[rev-vdW-DF2] interstitial C in the Ir(111) subsurface, C in its lowest-energy position at 2.15–4.3 Å depth, 1.7 atoms nm⁻²: largest displacement of a host atom = 0.15 Å, strain energy of the host lattice = 0.84 eV
[rev-vdW-DF2] atomic S on the Al-terminated θ-CuAl2(001) surface, 1.4 S atoms/nm², most stable site: largest displacement of a host atom = 0.44 Å, strain energy of the host lattice = 0.29 eV
[rev-vdW-DF2] interstitially dissolved O in the subsurface region of NiSi(111) terminated by Ni and Si, axes b < a < c, the most weakly bound atom of an adsorbed layer of 5.2 O atoms/nm² (4 per cell), with the others left on the surface, most stable site up to 2.15 Å deep (remark: the layer reconstructs the surface, and other reconstructions may be lower): largest displacement of a host atom (in the cell, from all its O atoms together) = 1.41 Å, strain energy of the host lattice (in the cell, from all its O atoms together) = 2.38 eV
[rev-vdW-DF2] subsurface interstitial N under the Rh(111) surface, the most weakly bound atom of an adsorbed layer of 5.3 N atoms/nm² (3 per cell), with the others left on the surface, most stable site up to 2.15 Å deep: largest displacement of a host atom (in the cell, from all its N atoms together) = 0.68 Å, strain energy of the host lattice (in the cell, from all its N atoms together) = 1.56 eV
[rev-vdW-DF2] subsurface interstitial N under the Mo(110) surface, 1.8 N atoms/nm², most stable site up to 2.15 Å deep: largest displacement of a host atom = 0.70 Å, strain energy of the host lattice = 1.35 eV
[rev-vdW-DF2] fluorine atom adsorbed on the (0001) surface of ruthenium, least tightly bound of 6 adsorbed F per cell (10.5 per nm²), on its energetically most favorable site, with the others kept on the surface: largest displacement of a host atom (in the cell, from all its F atoms together) = 0.08 Å, strain energy of the host lattice (in the cell, from all its F atoms together) = 0.18 eV
[rev-vdW-DF2] saddle point for H migration into the Al-terminated (100) surface of RuAl, 1.4 H atoms per nm², between the lowest-energy surface and subsurface (depth ≤ 2.15 Å) sites: largest displacement of a host atom = 0.17 Å, strain energy of the host lattice = 0.34 eV
[rev-vdW-DF2] saddle point for N migration into the W(110) surface, the most weakly bound atom of an adsorbed layer of 5.3 N atoms/nm² (3 per cell), with the others left on the surface, between its most stable site up to 2.15 Å deep and that 2.15 to 4.3 Å deep: largest displacement of a host atom (in the cell, from all its N atoms together) = 0.28 Å, strain energy of the host lattice (in the cell, from all its N atoms together) = 2.10 eV
[rev-vdW-DF2] atomic O on the Si-terminated tetragonal WSi2(112) surface, 1.2 O atoms/nm², most stable site: largest displacement of a host atom = 0.37 Å, strain energy of the host lattice = 0.33 eV
[rev-vdW-DF2] interstitial O in the subsurface of Si-terminated IrSi(011), axes b < a < c, 1.3 O atoms/nm², most stable site up to 2.15 Å deep: largest displacement of a host atom = 0.72 Å, strain energy of the host lattice = 2.11 eV
[rev-vdW-DF2] saddle point for N migration into the Al(111) surface, 2.0 N atoms per nm², between the lowest-energy surface and subsurface (depth ≤ 2.15 Å) sites: largest displacement of a host atom = 0.65 Å, strain energy of the host lattice = 0.55 eV
[rev-vdW-DF2] the transition state for diffusion of F into the Si-terminated TaSi2(10-12) surface, 1.0 F atoms/nm², between its most stable site up to 2.15 Å deep and that 2.15 to 4.3 Å deep (remark: the saddle leads to a state with a displaced host atom): largest displacement of a host atom = 0.93 Å, strain energy of the host lattice = 1.74 eV
[rev-vdW-DF2] atomic O on the Si-terminated C54-TiSi2(111) surface, axes a < b < c, the most weakly bound atom of an adsorbed layer of 10.3 O atoms/nm² (7 per cell), with the others left on the surface, most stable site (remark: the clean surface is partly reconstructed; metastable, as a structure with one of the layer's atoms under the surface lies lower): largest displacement of a host atom (in the cell, from all its O atoms together) = 1.12 Å, strain energy of the host lattice (in the cell, from all its O atoms together) = 3.60 eV
[rev-vdW-DF2] interstitial P in the subsurface of Si-terminated CoSi2(111), 2.0 P atoms/nm², lowest-energy site within 2.58 Å below the surface (remark: metastable, as a structure with a displaced host atom lies over 1 eV lower): largest displacement of a host atom = 0.53 Å, strain energy of the host lattice = 1.52 eV
[rev-vdW-DF2] TS for N penetration into the Al/Sc-terminated Al3Sc(111) surface, the most weakly bound atom of an adsorbed layer of 4.6 N atoms/nm² (4 per cell), with the others left on the surface, between its most stable site up to 2.15 Å deep and that 2.15 to 4.3 Å deep: largest displacement of a host atom (in the cell, from all its N atoms together) = 0.75 Å, strain energy of the host lattice (in the cell, from all its N atoms together) = 1.47 eV
[rev-vdW-DF2] saddle point for O migration into the Cu(100) surface, between the most favorable site in the first 2.15 Å below the surface and the most favorable one 2.15–4.3 Å down, 1.7 O atoms/nm²: largest displacement of a host atom = 0.69 Å, strain energy of the host lattice = 1.38 eV